| crystal | space group | case | method | remark | result | experiment |
|---|---|---|---|---|---|---|
| amorphous InGaZnO4 with 6.9 OH per nm² | - | reaction O-SiH2I* + H2O → O-SiH2(OH)* + HI (co-reactant's ligand exchange; following O-H* + SiH2I2 → O-SiH2I* + HI; the grafted Si is bonded to one O of the surface), 1.16 nm² cell | transition-state theory on r²SCAN+rVV10 | this method missed its lab check on barriers; a higher saddle may lie on the way; a lower path may exist; one patch of a glass that a learned potential made; the products lie above the transition state | log10 of the gas-surface reaction rate in s⁻¹ per free site at a reactant gas pressure of 1 Torr and 200 °C 1.4; log10 of the gas-surface reaction rate in s⁻¹ per free site at a reactant gas pressure of 1 Torr and 300 °C 1.3; log10 of the gas-surface reaction rate in s⁻¹ per free site at a reactant gas pressure of 1 Torr and 400 °C 1.2; log₁₀ of the first-order rate constant for crossing the barrier from an intermediate, in s⁻¹, at 100 °C 0.7; log₁₀ of the first-order rate constant for crossing the barrier from an intermediate, in s⁻¹, at 200 °C 3.4; log₁₀ of the first-order rate constant for crossing the barrier from an intermediate, in s⁻¹, at 300 °C 5.1 | - |
| the aqueous oxidation of the Si-Si bond of SiH2(OH)-SiF3 (a cluster model of silicon) by HO2⁻ | - | 3 further explicit waters, etchant at 1 mol/L, multistep oxidation | ωB97M-V/C-PCM//B3LYP-D4 | this method missed its lab check | maximum Gibbs energy rise from the reactants or any minimum to a later transition state at 25 °C 37.8 kJ mol⁻¹; log10 of the pseudo-first-order Eyring rate constant per bond in s⁻¹ at 25 °C and 1 mol/L etchant 6.2 | - |
| Al | Fm-3m | (465) surface, unreconstructed, vicinal to (111) | r²SCAN+rVV10 on rescaled PBEsol geometries | not checked against measurements | surface energy per unit area 1.19 J/m^2 | Al (Fm-3m): mean surface energy 0.98 J/m² (crystal-vapor) |
| the reaction CH3CH2OH* → CH2CH2OH* + H* on Mo(110) | - | - | RPBE//rev-vdW-DF2 | - | energy barrier for the surface reaction from the adsorbed initial state 0.92 eV; E$_{TS}$ relative to the gas-phase reactant 0.78 eV | - |
| initially bare monoclinic ZrO2(-111), after adsorbing 5.3 HF per nm² | - | 1.33 nm² cell | r²SCAN+rVV10 | a rebuilt layer, which a real surface needn't reach; from a provisional projection | mean ICOHP for H-O pairs where the added H binds to 1 O -9.10 eV; mean H-O bond order (ICOBI) for added H bonded to 1 O 0.74 | - |
| a-Al$_{2}$O$_{3}$ (7.2 OH/nm²) | - | reaction MoCl5 → MoCl4* + Cl* at a full inhibitor layer of acetic acid (bound by AcOH + OH* → C2H3O2* + H2O; 5.4 per nm²), less one molecule per cell,, in-plane cell area 1.11 nm², pressure of the gas 10 Pa | transition-state theory on optB88-vdW//r²SCAN+rVV10 | not checked against measurements; a structure isn't fully relaxed; from a constrained structure, not a true saddle; one patch of a glass that a learned potential made; the product can fall back, so it assumes a further step that takes 1 s; the reference layer relaxed to a lower form; the slab has a lower form; with estimated vibrations | log10(net TOF / s⁻¹) at 250 °C, without competing reactions -26.1; log10(net TOF / s⁻¹) at 400 °C, without competing reactions -23.3; log10(net TOF / s⁻¹) at 550 °C, without competing reactions -21.6 | - |
| gaseous Ni(NH2NH)Cl | - | - | PW6B95-D3(BJ)//ωB97X-D3(BJ) | a ground state's spin is unsure | relative energy of the singlet (triplet taken as zero) 3.4 kJ mol⁻¹ | - |
| unpassivated a-HfO$_{2}$ surface | - | reaction SiMe3(NMe2) → SiMe3* + NMe2* (dissociative adsorption), calculated in a cell of 1.19 square nanometers | r²SCAN+rVV10 | one patch of a glass that a learned potential made | zero-point correction to the barrier height measured from the adsorbed reactants -0.03 eV; ΔZPE‡ relative to the separated reactants -0.03 eV; ZPE(adsorbed pre-reaction complex) − ZPE(separated reactants) 0.00 eV; zero-point correction to the reaction energy (from the separated reactants to the product) 0.00 eV | - |
| interstitial H in amorphous In-Zn oxide (In:Zn = 1:5) | - | charge -1, with H bonded to Zn at 1.71 Å, Zn at 1.74 Å, Zn at 1.75 Å, and 2.47 Å from the nearest O | r2SCAN | a learned potential made the glass; this method's wavenumbers just missed their lab check | wavenumber of the stiffest harmonic H mode 1600 cm-1; net charge on H by Bader partitioning -0.46 e | - |
| partially Br-substituted Si(100)-(2×1):H (one H per dimer atom, 0.8 H nm⁻² exchanged for Br) | - | reaction H(surface) + HBr(g) → Br(surface) + H2(g), simulation cell with a 1.18 nm² cross-section parallel to the surface | HSE06//r²SCAN+rVV10 | r2SCAN+rVV10 missed its lab check on metals | mean ΔE$_{rxn}$ from zero up to this coverage -0.72 eV | - |
| bulk Co crystal | P63/mmc | etch reaction Co(s) + 2 H(Me2amd)(g) → Co(Me2amd)2(g) + H2(g) (Me2amd = N,N'-dimethylacetamidinate) | RPBE//r²SCAN+rVV10 | only r2SCAN+rVV10 has a lab check's verdict; another spin state is close in energy | energy change of the overall reaction per etched atom 1.60 eV | - |
| Gd-substituted wurtzite Al$_{0.83}$Sc$_{0.17}$N (16.7% cation-site substitution) | - | zero stress, one Al$_{32}$Sc$_{8}$Gd$_{8}$N$_{48}$ special quasirandom structure (SQS) | r2SCAN | - | low-frequency dielectric constant for E ⊥ c, clamped cell 10.31; c-axis static dielectric constant, strain-clamped 13.03 | - |
| bare Ru(0001) | - | reaction Ru(dmbd)(CO)3 → C9H9O3Ru* + H* (by C-H scission; Ru(dmbd)(CO)3 = tricarbonyl(2,3-dimethylbutadiene)ruthenium) at a full inhibitor layer of aniline (bound by aniline → C6H6N* + ½ H2; 1.9 per nm²), 1.57 nm² cell, gas at 10 Pa | transition-state theory on optB88-vdW//r²SCAN+rVV10 | not checked against measurements; an unconfirmed saddle; other bonds change too; with estimated vibrations | log10 of the reverse rate constant in s⁻¹ at 250 °C 8.1; lg of the reactive collision probability at the surface at 250 °C 0.0 | - |
| wurtzite zinc(II) oxide | - | H$_{i}$–V$_{O}$, total magnetic moment 0 μB for q = +3 and 1 μB for q = +2, metastable configuration at q = +3 | DD-r²SCAN | one charge is never the lowest (negative U); the pair isn't bound at some charges; such values missed their lab check | optical ionization energy (vertical) for electron detrapping from charge +2 2.89 eV; photon energy of vertical emission on hole capture at charge +2, if radiative 0.46 eV | - |
| trigonal diniobium nitride (Nb$_{2}$N) | P-31m, no. 162 | cobalt diffusion by exchange with a vacancy, substitutional on the Nb site, paired with V_Nb | optB86b-vdW on r²SCAN geometries | - | μ(Co) in the lowest-energy state 0.72 Bohr magnetons | - |
| 3C-silicon carbide | F-43m, no. 216 | Br$_{C}$, charge +3, defect conc. 1E20 cm-3, w/o free-carrier scattering | r²SCAN + T-matrix and Boltzmann transport | this method missed its lab check on dopants that give free carriers; the defect's scattering is probably a little low; may not be converged in the phonon mesh | phonon thermal conductivity k$_{ph}$ at room temperature for a Casimir length of 20 nm 28.4 W m-1 K-1; phonon thermal conductivity k$_{ph}$ at room temperature for a Casimir length of 100 nm 58.0 W m-1 K-1; phonon thermal conductivity k$_{ph}$ at room temperature for a Casimir length of 1000 nm 91.8 W m-1 K-1 | - |
| bare W(110) | - | reacted GaEt3 (split into C4H10Ga (on W) and C2H5 (on W)), coverage 0.88 per nm² | r²SCAN on r²SCAN+rVV10 geometries | other products may be lower | Φ_(surface+adsorbate) 3.95 eV | - |
| a-SiO$_{2}$ (4.1 Si-CH$_{3}$/nm²) | - | surface O atom (bonded to Si, and to In of the adsorbate; 2.3 Å below the adsorbate-free surface's top heavy atom) beside reacted InMe3 (split into C2H6In (on O) and CH3 (on Si)), areal coverage of 0.69 per square nanometer | PBEsol ΔSCF on r²SCAN+rVV10 geometries | its lab check passed, but had no case like this; one small patch, and a learned potential made the glass; other products may be lower | O 1s XPS binding energy referred to the vacuum level of the surface before adsorption and calibrated to a single measured peak 535.52 eV; E$_{B}$(O 1s) − E$_{B}$(substrate O 1s) -1.78 eV | - |
| GeH$_{4}$ on an a-Si$_{3}$N$_{4}$ slab with 4.3 NH$_{2}$ and 4.3 NH per nm² | - | 0.86 intact molecules per nm² | rev-vdW-DF2//r²SCAN+rVV10 | not checked against measurements; one small patch, and a learned potential made the glass; the surface is metastable, as it has a lower form | binding energy to the surface (negative if bound) -0.30 eV | - |
| TiN(111), with a full layer of O in the places of the next N, after adsorbing 9.7 F per nm² | - | simulation cell with a 0.93 nm² cross-section parallel to the surface | r²SCAN+rVV10 | a rebuilt layer, which a real surface needn't reach | Φ 6.49 eV; work function change relative to the unmodified surface 0.86 eV | - |
| gaseous GeI⁻ | - | triplet, anion of: iodogermylidyne radical | ωB97M-V//ωB97X-D3(BJ) | the singlet is spin-contaminated, so the true gap is probably about twice this | E$_{el}$(S = 0) − E$_{el}$(S = 1) 0.23 eV | - |
| gaseous AlMe2(O2CH) | - | name: (formato)dimethylaluminium | ωB97M-V//ωB97X-D3(BJ) | not checked against measurements; the ion is at best metastable | adiabatic electron affinity (EA_a) -0.19 eV; negative-ion vertical detachment energy 1.35 eV | - |
| a-InGaZnO (In:Ga:Zn = 2:3:1) | - | O atom (bonded to 1 In, 1 Ga and 1 Zn at 1.84 to 2.04 Å), melt-quench model no. 1, without defects | HSE06 on r²SCAN geometries | such values missed their lab check; a learned potential made the glass | electric quadrupole coupling constant C_Q of the O-17 nucleus 5.39 MHz | - |
| gas-phase dissociative ionization e⁻ + Hdmap → CH2NMe2 + CH3CHOH⁺ + 2 e⁻ | - | parent molecule: 1-dimethylamino-2-propanol | B2GP-PLYP-D3(BJ)//ωB97X-D3(BJ) | this method's mean absolute error is over its lab check's limit | minimum energy thermochemically required for the reaction at 0 K 9.94 eV | - |
| gas-phase reaction MoCl4(OiPr) → MoCl4 + OiPr | - | - | ωB97M-V//PBE0-D3(BJ) | not checked against measurements; unsure, as CCSD(T) disagrees | ΔH$_{diss}$(298 K) of the bond 225.8 kJ mol⁻¹; reaction Gibbs free energy at 298 K and 1 bar 174 kJ mol⁻¹; reaction Gibbs free energy at 500 K and 1 bar 138 kJ mol⁻¹; reaction Gibbs free energy at 700 K and 1 bar 102 kJ mol⁻¹ | - |
| cubic carbon (C) | Fd-3m, no. 227 | Co$_{C}$, global-minimum configuration found for each charge state | HSE06 | a doubtful electronic state | ΔE$_{form}$ at ε$_{vol}$ = -1.5% (hydrostatic), q = -1, E$_{F}$ at VBM 384 meV; ΔE$_{form}$ at ε$_{vol}$ = +1.5% (hydrostatic), q = -1, E$_{F}$ at VBM -376 meV; change in defect formation energy at -2% biaxial strain in the (001) plane, most favorable orientation, charge state -1, Fermi level at the VBM 661 meV; change in defect formation energy at +2% biaxial strain in the (001) plane, most favorable orientation, charge state -1, Fermi level at the VBM -1350 meV; change in defect formation energy at -1% strain under uniaxial stress along [110] for charge state -1, most favorable orientation, Fermi level at the VBM 97 meV; change in defect formation energy at +1% strain under uniaxial stress along [110] for charge state -1, most favorable orientation, Fermi level at the VBM -331 meV | - |
| SiH$_{4}$ on Si-terminated CoSi$_{2}$(111) with a preadsorbed CO density of 3.6 × 10¹⁴ cm⁻² | - | 1.12 nm² of surface per periodic cell | rev-vdW-DF2 | this method missed its lab check on clean surfaces | ΔE$_{ads}$ (negative for stable adsorption) -0.28 eV; adsorption energy relative to that on the clean surface (positive = destabilized) -0.07 eV | - |
| substrate-free Hf$_{0.5}$Zr$_{0.5}$O$_{2}$ film with a thickness of 8 cation layers, cut parallel to the (001) plane of the polar Pca21 crystal | - | polar axis: c, ordering: alternate Hf/Zr planes, positive face: F⁻ added, negative face: O → F, count on each face: 1 per 26 Å² cell | r²SCAN+rVV10 | not checked against measurements | cation interlayer distance d_7,8, counted from the positive polar face 2.506 Å | - |
| reaction of F⁻ with the GeH(GeH$_{3}$)$_{2}$–H cluster model of Ge that breaks the Ge–H bond in water | - | no further explicit waters, etchant at 1 mol/L, direct path with no adduct | r²SCAN-D4/SMD//B3LYP-D4 | this method missed its lab check; the change with temperature is unreliable; rough, as its top isn't a saddle; with so few waters the separated reactants lie too high, so the etchant seems too reactive; ωB97M-V's barriers for Ge and SiGe are far above those from measured etch rates | log10 of the pseudo-first-order Eyring rate constant per bond in s⁻¹ at 80 °C and 1 mol/L etchant -4.1 | - |
| bulk In2O3 | Ia-3 | etch reaction 1/2 In2O3(s) + 3 HCl(g) + CH3CN(g) → InCl3(CH3CN)(g) + 1.5 H2O(g) | RPBE//r²SCAN+rVV10 | only r2SCAN+rVV10 has a lab check's verdict; the last uptake includes an O atom's return to its site | energy change of the overall reaction per etched atom -1.84 eV | - |
| hydrogen interstitial near the heterointerface of an amorphous Al$_{2}$O$_{3}$ film on amorphous InGa$_{3}$Zn$_{2}$O$_{8}$ | - | z = 0.6 Å into a-InGa$_{3}$Zn$_{2}$O$_{8}$ (z = 0 at interface 1), nearest bonded atoms 1 O at q = +1 and 1 Zn at q = -1 | TASK | one site in one model; one charge is only metastable; its depth differs with its charge; the same calculation in HSE06 missed its lab check | trap energy E$_{T}$ − E$_{V}$ for the +1/0 transition, with respect to the a-InGa$_{3}$Zn$_{2}$O$_{8}$ valence band 4.79 eV | - |
| tetragonal TiTaN$_{2}$ | I4$_{1}$/amd, no. 141 | Cu$_{N}$, ordered alloy | PBEsol on r²SCAN geometries | not checked against measurements | solution energy of Cu relative to bulk Cu and N$_{2}$ 5.73 eV | - |